## Ge2STe (Pm), neutral Te vacancy, under +0.8% of biaxial strain in the (001) plane (on the ordered crystal's own axes), 32-atom cell
PBE results
mean outward relaxation of the nearest neighbours around the defect: -0.105 angstrom
largest displacement magnitude among host-lattice atoms: 0.567 angstrom

## AlInNSb (R3m), neutral In-on-Al antisite, 28-atom simulation cell, with respect to the elemental phases
PET-OMAD-S (machine-learned potential) results
formation energy E_f: 1.32 eV

## Ag₈SO₃ (F4̄3m)
SevenNet-l3i5 (machine-learned potential) results
highest phonon frequency at q = 0 for the cell used in the calculation: 470.3 cm-1

## magnesiochromite (Cr₂MgO₄)
r²SCAN results
remark: not the ground state; doubtful: it includes the strain energy of another functional's geometry
formation energy per atom: -2.64 eV atom⁻¹
experimental value: formation enthalpy -426.3 kcal/mol (298 K)

## SnZnHgSe₄ (I4̄)
PBEsol results
hole eff. mass (directional harmonic avg.): 0.188 m_e

## TiZrHfN₃ (Imm2), (010) face, film thickness 6.7 Å
PBEsol results
surface energy γ: 1.56 J m-2

## rhombohedral FeBiO₃, Si substitutional on Bi, 1-in-6 replacement
r²SCANh results
computed electronic gap between occupied and empty levels: 1.244 eV
total spin moment m_s of the cell: 1 μB
highest spin moment of any atom: 4.097 μB

## Sn₃CuAu₂ (P3̄m1)
PBE results
DOS within ~0.4 eV of E_F: 0.323 states/eV per atom

## SnAl₂Zn₃O₈ (Cm), neutral interstitial H atom, 28-atom simulation cell, with respect to the elemental phases
PBEsol results
formation energy E_f: 1.25 eV

## ZrSeTe (P3m1), sheet, 3 layers
r²SCAN results
DOS within ~0.2 eV of E_F: 0.180 states/eV per atom

## TiSi (Cmmm), Nb substitutional on Ti, 1-in-16 replacement
PBE results
ΔE_sub: 0.40 eV

## TaWN2 (Pmm2), C substituting for N (next to 4 Ta and 2 W), 1 in 16
rSCAN results
remark: doubtful: it includes the strain energy of another functional's geometry
ΔE_sub: 0.14 eV

## SiGe (R3̄m), neutral vacancy on the Ge sublattice, Ge-rich environment, 64 atoms per supercell
MACE-MPA-0 (machine-learned potential) results
formation energy E_f: 2.10 eV

## MoWO₄ (Cm), two-dimensional crystal, N = 2 layers
HSEsol results
electron affinity (EA): 5.53 eV

## Bi₂O₂Se (I4/mmm), (101) face, film thickness 3.7 Å
optB88-vdW results
remark: doubtful: it includes the strain energy of another functional's geometry
surface energy γ: 0.60 J m-2

## MoP₂ (C2/m)
SevenNet-l3i5 (machine-learned potential) results
volume per atom: 14.9 Å³/atom

## FeScCl₆, two-dimensional crystal
r²SCAN results
electron affinity (EA): 6.45 eV

## PtCs₂Cl₅F (I4mm)
PBEsol results
remark: doubtful
hole eff. mass (directional harmonic avg.): 3.247 m_e

## Ti2Mo5 (C2/m)
r²SCAN results
DOS within ~0.2 eV of E_F: 0.820 states/eV per atom

## Pd₂Si (P6̄2m), (101̄0) face, film thickness 22.2 Å
r²SCAN results
remark: doubtful: it includes the strain energy of another functional's geometry
surface energy γ: 1.55 J m-2

## WGeSi (Cmcm), (010) face, film thickness 4.0 Å
r²SCAN results
remark: doubtful: it includes the strain energy of another functional's geometry
surface energy γ: 1.74 J m-2

## CoIrGeSi (P2₁), (001) face, film thickness 4.8 Å
PBE results
surface energy γ: 1.34 J m-2

## Ga₃In₂Sb₅ (Cm), Pb substitutional on In (site 2 of 2), 1-in-6 replacement
r²SCAN results
a: 7.784 angstrom
b-axis length: 4.493 angstrom
unit cell dimension c: 18.42 angstrom
average distance from the dopant site to its 4 nearest neighbors: 2.917 angstrom
change in cell volume per atom: 1.341 %

## TiSi₂ (Immm)
PBE results
a: 2.965 angstrom
b-axis length: 3.413 angstrom
unit cell dimension c: 8.415 angstrom
crystallographic density D_x: 4.056 g/cm³
mean NN distance: 2.644 angstrom
shortest nearest-neighbor distance: 2.626 angstrom
experimental value: TiSi2 (orthorhombic, Fddd): density 4 g/cm³

## FeCo2Pt (Pmmm)
PBEsol results
remark: without LO-TO splitting
maximum zone-center phonon frequency (no LO-TO splitting): 253 cm-1

## NbTaC (P3m1), (112̄0) face, film thickness 4.7 Å
PBE results
remark: doubtful: it includes the strain energy of another functional's geometry
surface energy γ: 3.33 J m-2

## Ga₇As₂P₂Sb₃ (P1)
PBE results
K_0: 57 GPa

## Ni₂PI (Cm), (010) face, film thickness 3.7 Å
PBE results
surface energy γ: 0.27 J m-2

## Y₃LaP₄ (I4/mmm)
MACE-MPA-0 (machine-learned potential) results
C44: 45.22 GPa
Poisson's ratio (Voigt–Reuss–Hill average): 0.224
polycrystalline P-wave velocity: 5.901 km s⁻¹
polycrystalline shear wave velocity: 3.520 km s⁻¹
Debye temperature from elastic wave velocities: 402.0 K

## Mo₄S₇Se (P3m1), As substitutional on S (site 3 of 7), 14.3% As-doped
r²SCAN+D3(BJ) results
computed maximum bandgap in the neighbourhood of the Fermi energy: 0.483 eV
computed electronic gap between occupied and empty levels: 0.000 eV

## Mg₂BaN₂, (110) slab, approximately 11 Å thick, indexed in the ordered unit cell, with Sr on the outermost Ba sites
PBE results
remark: doubtful
WF: 2.95 eV

## B₂CTe (R3m), two-dimensional crystal, 1L
rVV10 results
cleavage energy E_cl: 0.63 J m-2